Compound, Case, Theory, Remark, "Vertical PL energy, conduction band electron captured by the defect at q = -1 [eV]", Vertical photoionization energy for electron emission from charge state -2 [eV], Vertical photoluminescence energy for hole capture at charge -2 [eV], "Vertical valence-band-to-defect transition energy, initial charge -1 [eV]"
GaN, "Li-Sc pair (Li_Ga–Sc_Ga), net spin 1 μB at charge -1 and 0 μB at charge -2", DD-r2SCAN, such values missed their lab check, 1.47, 2.91, 0.78, 2.22